Computed values

PBEsol predicts that germanium on the silicon site (next to 4 Hf and 4 Si) in C49 hafnium disilicide (Cmcm) (5% Ge) has a unit-cell edge length a of 3.667 Å, a b of 14.43 Å, a cell length c of 3.644 Å, a mean distance between the dopant and its 8 nearest neighbours of 2.708 Å and a relative change in volume per atom of 0.508 %.
PBEsol predicts that nickel on the gallium site in cubic CdZnGa$_{4}$O$_{8}$ (F$\bar{4}$3m) (1 in 8) has a unit-cell edge length a of 8.480 Å, a mean distance between the dopant and its 6 nearest neighbours of 1.974 Å and a relative change in volume per atom of -0.802 %.
PBE gives tetragonal InHF$_{2}$ (P4/mmm) a unit-cell edge length a of 4.250 Å and a cell length c of 3.701 Å.
r2SCAN+D3(BJ) gives silicon on the gallium site (site 1 of 3) in trigonal InGa$_{3}$Se$_{3}$S (P3m1) (1 in 12) a unit-cell edge length a of 3.781 Å, a cell length c of 16.09 Å, a mean distance between the dopant and its 4 nearest neighbours of 2.312 Å and a relative change in volume per atom of -0.019 %.